Within r²SCAN, LaY2Zn4Si4 (Immm) is found to have a L* of 75, an a* coordinate in CIELAB color space of 1, a b* coordinate in CIELAB colour space of -1 and a metric chroma C*_ab of 1.
Within r²SCAN, SrLa(AsO4)2 (I-4) is found to have a volume dependence of the magnetic moment, ∂ln m/∂ln V of 0.18 and a K of 106 GPa.
Within r2SCAN shifted to the HSE06 gap, rhombohedral K2TiMo3O12 (R-3m, No. 166) is found to have a n_o(589 nm) of 2.55 and a c-axis refractive index at 589 nm of 2.61.
orthorhombic Sr2Al6O11 (Pnnm, No. 58) was studied in r²SCAN, where its occupation n_3p per Al atom equals 0.7, its centre of gravity of the occupied Al 3p states with respect to the top of the valence band equals -3.41 eV, its occupation n_2p per O atom equals 5.2 and its centre of gravity of the occupied O 2p states with respect to the top of the valence band equals -2.30 eV.
rhombohedral Sr2LaCu9 (R-3m, No. 166) was studied in r²SCAN, where its hyperbolic window width equals 0.00 eV and its mean interband ε″ (800–2500 nm) equals 46.
triclinic YMnW2O8 (P-1, No. 2) was studied in r2SCAN+U, where its E(VB) − E(VB−1) in the spin channel of the valence-band maximum equals 0.49 eV.
orthorhombic BaSn2F11 (Cmmm, No. 65) was studied in r²SCAN, where its elastic modulus c44 equals 22.8 GPa, its elastic modulus c55 equals 13.6 GPa and its elastic modulus c66 equals 22.8 GPa.
tetragonal Ca3Sn2 (P4_32_12, No. 96) was studied in r2SCAN shifted to the HSE06 gap, where its computed absorption onset relative to the band gap equals 0.33 eV, its energy at which direct absorption first reaches 10 per micrometre equals 0.98 eV, its 589 nm absorption coefficient due to k-conserving transitions equals 62 per μm and its limiting efficiency of a 0.5-micrometre-thick solar cell based on the direct absorption spectrum equals 11.2 %.
Y4GaCSb (Cmcm) was studied in r²SCAN, where its percentage of solar radiation absorbed by an opaque slab equals 54 %, its luminous transmittance of a 10 nm thick film equals 36 %, its hyperbolic window width equals 0.00 eV and its mean interband ε″ (800–2500 nm) equals 22.
monoclinic Co5Pt7 (Cm, No. 8) was studied in r²SCAN, where its magnetic polarization J equals 0.89 T and its spin polarization at E_F equals -42 %.
Within r²SCAN, tetragonal TiPd6Hg (P4/mmm, No. 123) is found to have a nearest-neighbour spacing d(Pd–Pd) of 2.72 Å, a first-neighbor distance r(Ti–Pd) of 2.72 Å and a first-neighbor distance r(Pd–Hg) of 2.78 Å.
Y2Mg7 (Cmcm) was studied in r²SCAN, where its average atomic basin volume of yttrium from Bader analysis equals 23.4 Å³ and its average atomic basin volume of magnesium from Bader analysis equals 20.6 Å³.
Ba4SrAg5 (P4/mmm) was studied in r²SCAN, where its reflectance dip wavelength equals 650 nm and its dip reflectivity R_dip equals 26 %.
tetragonal ordered Ta0.5Nb0.5W0.5Mo0.5 (P4mm, No. 99) was studied in r²SCAN, where its first-neighbor distance r(Nb–Mo) equals 2.78 Å, its first-neighbor distance r(Nb–W) equals 2.79 Å and its first-neighbor distance r(Ta–Mo) equals 2.79 Å.
Within r²SCAN, monoclinic As6O13 (P2_1/m, No. 11) is found to have a ΔH_f of -1.06 eV per atom.
Within r²SCAN, YFe11Si (C2/m) is found to have an occupation n_4d per Y atom of 2.3, a mean energy of the filled yttrium 4d states measured from the Fermi level of -2.40 eV, an occupation n_3d per Fe atom of 6.8, a mean energy of the filled iron 3d states measured from the Fermi level of -2.48 eV, an occupation n_3p per Si atom of 3.3 and a mean energy of the filled silicon 3p states measured from the Fermi level of -4.24 eV.